Calculated properties

dried amorphous SiO2, with strained, exposed Si and 1.4 free OH per nm², O atom (in C4H10O3P; bonded to P; accepting an H bond from O) of reacted BuPO3H2 (split into C4H10O3P (on Si) and H (on O)), coverage 0.69 per nm² / r2SCAN on r2SCAN+rVV10 geometries (remark: one small patch, and a learned potential made the glass; the surface is metastable, as it has a lower form; other products may be lower) / Bader charge of O (ground state): -1.49 e / Bader charge of O (with the core hole, counting its charge): -0.82 e / adsorbate's gain of Bader electrons with the core hole (which overstates the charge transfer): 0.08